{"formula": "cubic copper", "sg": "#225", "case": "solute Pd on the (111) surface, unreconstructed vicinal (557), A-type steps, 12.4 Å terraces, Pd adatom attached to the step, one per 7.6 Å of step length", "xc": "GGA-PBEsol", "remark": "converged only to about 0.04 eV", "ΔΦ relative to the clean surface [eV]": 0.00}
{"formula": "cubic metallic rhodium", "sg": "#225", "case": "solute Mo on the (111) surface, unreconstructed vicinal (332), close-packed B-type steps (triangular microfacet), terrace width 12.3 Å, one Mo per 8.0 Å of step length, Mo adatom at an hcp terrace site", "xc": "GGA-PBEsol", "remark": "converged only to about 0.04 eV", "ΔΦ relative to the clean surface [eV]": -0.60}